First-principles data

amorphous InGaZnO₄ generated with a cooling rate of 3 K/ps, Zn atom (with a share of the trapped electrons; neighbours O at 2.07, 2.12 and 2.16 Å; nearest metal Ga at 2.61 Å; 1.68 Å from the defect) at an O vacancy holding one H (charge -1; as H on metal; the missing O was bonded to 2 Ga and 1 Zn; nearest metals Ga at 1.6 Å, Zn at 1.7 Å, Ga at 2.1 Å, Ga at 3.1 Å and Zn at 3.5 Å) by HSE06 ΔSCF on r2SCAN geometries (remark: not checked against measurements; a learned potential made the glass; it may ionize in a larger cell; metals trap two of the electrons, and in HSE06 such forms are almost never as stable as charge +1; without the cell's charged background, about 0.2 eV higher per unit of positive charge) => E_B(Zn 2p) − ⟨E_B(Zn 2p, defect-free film)⟩ 0.03 eV